crystal; space group; case; functional; remark; hole mass (harmonic mean over directions) [m_e]
Bi4PO4I; C2/m; +1.5% biaxial strain in the (001) plane; revPBE+D3(BJ); doubtful; 0.677
Tl2SnCl6; Fm-3m; at 1 GPa; LDA (VWN); doubtful; 1.328